crystal, space group, theory, result
Li3TlZn4F12, Im-3, r²SCAN, field gradient's asymmetry (Zn) 0.00; quadrupole coupling size (Zn) 4.65 MHz; highest NQR line (Zn) 1.40 MHz; field gradient Vzz (F) 7.54 ×10²¹ V/m²; field gradient's asymmetry (F) 0.45
Sr2Ga5Ge3, P-4m2, r²SCAN, resistivity times mean free path along worst axis 169 ×10⁻¹⁶ Ω m²
Ca3Pd7Sb4, C2/m, r²SCAN, volume 20.5 Å³ per atom
CuCoCr4S8, F-43m, r²SCAN, "electrons per atom (filled shells, S 3p) 4.7; band centre from the Fermi level (filled shells, S 3p) -3.33 eV"